1. hexagonal elpasolite Cs$_2$NaAlF$_6$ (R$\bar{3}$m): GW (G₀W₀@r2SCAN) calculated minimum direct energy gap 11.72 eV, VBM quasiparticle weight Z 0.82, quasiparticle residue at the bottom of the conduction band 0.90, calculated fundamental gap including spin–orbit effects 11.69 eV, calculated minimum direct band gap with spin-orbit coupling 11.72 eV
2. Ag1 As3 Cu4 O12 (C2/c): HSE06 calculated minimum direct energy gap 3.35 eV
3. Cr2 O9 P2 (Pnma): HSE06 calculated minimum direct energy gap 0.54 eV
4. Ac1 K3 Np2 Se6 (C2/m): r2SCAN+rVV10 calculated minimum direct energy gap 1.02 eV, calculated fundamental gap including spin–orbit effects 0.70 eV
5. Cr1 Mg6 N5 (P6$_3$/mcm): HSE06 calculated minimum direct energy gap 2.25 eV
6. RbNaPu2Br8 (P2/m): HSE06 calculated minimum direct energy gap 3.46 eV
7. AlNbO4 (Pbcn): HSE06 calculated minimum direct energy gap 4.34 eV, calculated fundamental gap including spin–orbit effects 4.25 eV
8. Cl6 Hf1 Hg3 Se2 (P2$_1$/c): HSE06 calculated minimum direct energy gap 4.01 eV, calculated fundamental gap including spin–orbit effects 3.98 eV, calculated minimum direct band gap with spin-orbit coupling 4.02 eV
9. Bi1 Cl6 K2 Tl1 (R3): HSE06 calculated minimum direct energy gap 3.92 eV, calculated fundamental gap including spin–orbit effects 2.65 eV, calculated minimum direct band gap with spin-orbit coupling 2.68 eV
10. Rb2CaZrSe4 (P2/m): r2SCAN+rVV10 calculated minimum direct energy gap 1.07 eV
11. Cu2 Se3 Zr1 (C2/m): HSE06 calculated minimum direct energy gap 1.31 eV, calculated fundamental gap including spin–orbit effects 1.03 eV
12. C20H28Cd3N2O20 (P-1): HSE06 calculated minimum direct energy gap 4.14 eV, calculated fundamental gap including spin–orbit effects 4.09 eV
13. Ca1 In2 O6 Ti1 (R3): HSE06 calculated minimum direct energy gap 4.36 eV, calculated fundamental gap including spin–orbit effects 4.30 eV
14. I8 In2 Sr1 (C2/m): r2SCAN+rVV10 calculated minimum direct energy gap 2.15 eV, calculated fundamental gap including spin–orbit effects 1.89 eV
15. Zn3In2F8 (C2/m): HSE06 calculated minimum direct energy gap 3.74 eV, calculated fundamental gap including spin–orbit effects 3.44 eV
16. F6 In1 Na1 Tl2 (Fm$\bar{3}$m): HSE06 calculated minimum direct energy gap 5.49 eV, calculated fundamental gap including spin–orbit effects 5.31 eV, calculated minimum direct band gap with spin-orbit coupling 5.31 eV